Simulation summary

[HSE06] Sr2ZnCoO4 (P3121): theoretical band gap = 2.89 eV
[HSE06] SiONH (P-62c): theoretical band gap = 5.63 eV
[HSE06] MgSnP2 (Pbam): theoretical band gap = 1.40 eV
[r2SCAN+rVV10] CaY2Te4 (Fd-3m): theoretical band gap = 1.91 eV
[HSE06] boron subarsenide (Cmce): theoretical band gap = 3.73 eV [lab value: B6As (phase not stated): band gap 3.47 eV (indirect)]
[r2SCAN] SrCaAgF5 (P4/nmm): theoretical band gap = 2.24 eV
[HSE06] MgBe8P6 (P2/c): theoretical band gap = 1.69 eV
[r2SCAN] Rh7V3O20 (Cmmm): theoretical band gap = 0.00 eV
[r2SCANh] tetragonal BTO (P4mm): theoretical band gap = 3.08 eV [lab value: band gap 3.3 eV (tetragonal)]
[HSE06] TiWO4 (C2/m) (remark: without spin-orbit coupling): theoretical band gap = 0.00 eV
[HSE06] Fe2Ti2O7 (Cm): theoretical band gap = 3.31 eV [lab value: Fe2Ti2O7 (phase not stated): optical gap 2.5 eV]
[r2SCAN] Cs3K2Al3TiF18 (Cm): theoretical band gap = 5.22 eV
[HSE06] Mn2SiO6 (Pbcn): theoretical band gap = 2.90 eV
[HSE06] VPS3 (C2/m): theoretical band gap = 2.78 eV
[DD-r2SCANH with spin-orbit coupling] Ca2SnS4 (Fdd2): theoretical band gap = 2.28 eV [lab value: Ca2SnS4 (orthorhombic): band gap 2.32 eV]
[HSE06] Al6TaV3O16 (P-1): theoretical band gap = 2.85 eV
[r2SCAN] InMoN2 (P-31m): theoretical band gap = 0.00 eV
[HSE06] VBN2 (R3m): theoretical band gap = 1.50 eV
[r2SCAN] EuTa2S6 (I4/mmm): theoretical band gap = 0.00 eV
[r2SCAN+rVV10] WOSe (Imm2): theoretical band gap = 1.34 eV